Within r2SCAN+rVV10//rev-vdW-DF2, the reaction Al(CH3)3Cl* + MoOCl2* → Al(CH3)2Cl* + MoO(CH3)Cl2* on Mo(110) (remark: the same calculation in rev-vdW-DF2 missed its lab check; a pose with a barely broken bond is lower; close to its periodic image, so may depend on the cell's size; a lower path, on which other bonds change too, may exist; only an estimate, as no saddle converged; the top lies below the separated reactants or products) is found to have an activation energy relative to the separately adsorbed reactants of -0.01 eV.
Within r2SCAN+rVV10//rev-vdW-DF2, the surface reaction CH2CHCHCO(ads) + O(ads) → CHCHCHCO(ads) + OH(ads) on Ru(0001) (remark: the same calculation in rev-vdW-DF2 missed its lab check) is found to have an activation energy relative to the separately adsorbed reactants of 1.71 eV.
Within optB88-vdW//rev-vdW-DF2, the reaction Al(CH3)3* + RhCl3* → Al(CH3)3Cl* + RhCl2* on Rh(111) (remark: the same calculation in rev-vdW-DF2 missed its lab check; close to its periodic image, so may depend on the cell's size; only an estimate, as no saddle converged; further bonds break past the saddle; the top lies below the separated reactants or products) is found to have an activation energy relative to the separately adsorbed reactants of 0.57 eV.
Within r2SCAN+rVV10//rev-vdW-DF2, the reaction Ir(CH2CHCHCH2)(Cp)* + O* → Ir(CH2CHCHCH2)* + cyclo[CH(O)CHCHCHCH]* on Ir(111) (remark: the same calculation in rev-vdW-DF2 missed its lab check; the path may rise further; only an estimate, as no saddle converged) is found to have an activation energy relative to the separately adsorbed reactants of 0.99 eV.